Computed values

Crystal  Space group  Case  Functional  Result
NiAu  P4/nmm  under an applied pressure of 6 GPa  DFT-PBEsol  density of states within about 0.2 eV of the Fermi energy 1.011 states/eV per atom; mean Fermi velocity ⟨vF⟩ 2.412 10⁵ m/s; spin polarisation near the Fermi level -59.40 %; maximum site-projected spin moment 0.467 μ_B
Rb2MgZnSTe2  Cm  on the lattice of K2MgZnSTe2  DFT-PBEsol  theoretical minimum direct band gap 2.191 eV